First-principles data

When C7H3F2P [P21/m] is calculated with G0W0+BSE, the binding energy of the lowest direct exciton is 1.760 eV, the energy of the lowest bright exciton is 3.758 eV and the refractive index at 589 nm with excitons is 1.813.
When Sn3TiSSe7 [Pm] is calculated with r²SCAN+rVV10, the volume is 25.1 Å³/atom.
We ran PBE0 on Sn3SiS4Se4 [P2/m] (-0.75% biaxial strain in the (100) plane) and found that its theoretical band gap is 2.03 eV.
We ran mTASK on AuIrBa2 [R3m] (+1.2% biaxial strain in the (0001) plane) (remark: doubtful: the average over energy may be far from the value at the Fermi level itself, and can even change the other way) and found that its density of states within about 0.2 eV of the Fermi level is 0.543 states/eV per atom.
We ran SevenNet-0 (machine-learned potential) on CSi3 [P-4m2] (remark: doubtful: it relaxed to a cell whose proportions differ from the given one's by over 8%) and found that its volume is 14.6 Å³/atom.
We ran B3PW91 on HfLa2CaO6 [P-6m2] and found that its theoretical band gap is 2.17 eV.
When Hf2Sn2S7Se [P3m1] is calculated with PET-OMAD-S+D3(BJ) (machine-learned potential), the lowest optical phonon at the zone centre (negative if imaginary) is 22.59 cm⁻¹.
We ran SOGGA on Ta3Co7FeAl [P3m1] and found that its formation energy is -0.29 eV/atom.
When Pt3Cr [Pmmn] is calculated with TM (remark: not the ground state; doubtful: it includes the strain energy of another functional's geometry), the formation energy is -0.14 eV/atom.
When CrMo2W2N5 [P3m1] (-1.5% uniaxial strain along [0001]) is calculated with PBEsol, the volume is 9.5 Å³/atom.
When ZnPd2Mg [P4/mmm] (P4/mmm order with 67% unlike pairs) is calculated with SevenNet-0 (machine-learned potential), the volume is 15.2 Å³/atom.
When Cd3HgTe4 [Pm-3m] is calculated with HSE06, the formation energy is -0.30 eV/atom.